Simulation summary

According to VASP (PBEsol with hybrid band edges), GeO2, doped with 10^15 cm⁻³ In, grown at 1000 °C with anion share 0.9 and 10^−0.5 bar of hydrogen, annealed at 1000 °C (remark: hydrogen from H2 or its compound with the anion, whichever gives it the lower chemical potential) has an acceptor transition level relative to the VBM of 0.112 eV.
According to HSE06 with charged-cell correction, MoTe$_{2}$ doped to 10^20.7 cm⁻³ with niobium and grown at 800 °C with the anion chemical potential a fraction 0.6 of the way from the anion-poor to the anion-rich limit has an acceptor transition level relative to the VBM of 0.108 eV.
According to VASP (PBEsol), CuAlO$_{2}$–CuGaO$_{2}$ alloy (50% CuGaO$_{2}$) doped with Mg to 10^20.3 cm⁻³ and grown at 630 °C at anion share 0.6 and copper share 1 has an acceptor transition level relative to the VBM of 0.497 eV and a log10 of the compensating charge concentration in cm⁻³ of 13.02.
According to HSE06 with charged-cell correction, WS$_{2}$ doped to 10^19.5 cm⁻³ with niobium and grown at 1100 °C with the anion chemical potential a fraction 0.5 of the way from the anion-poor to the anion-rich limit has an acceptor transition level relative to the VBM of 0.177 eV.
According to HSE (25% exact exchange in Si, 33% in Ge), Si grown at 1200 °C and doped with B to 10^20.42 cm⁻³ has an acceptor transition level relative to the VBM of 0.0283 eV.
According to VASP (PBEsol with hybrid band edges), AlN–GaN alloy (3% GaN) doped with Mg to 10^15.8 cm⁻³, grown at 1250 °C, anion share 0.9 and a hydrogen partial pressure of 10^−2 bar, with a post-growth anneal at 800 °C (remark: hydrogen from H2 or its compound with the anion, whichever gives it the lower chemical potential) has an acceptor transition level relative to the VBM of 1.20 eV.
According to VASP (PBEsol with hybrid band edges), GeO2 with 45% SnO2, doped with 10^20 cm⁻³ Al, grown at 1000 °C with anion share 0.3 and 10^−4 bar of hydrogen (remark: hydrogen from H2 or its compound with the anion, whichever gives it the lower chemical potential) has an acceptor transition level relative to the VBM of 0.632 eV.
According to HSE (25% exact exchange in Si, 33% in Ge), Si grown at 720 °C and doped with Ga to 10^17.5 cm⁻³ has an acceptor transition level relative to the VBM of 0.0513 eV.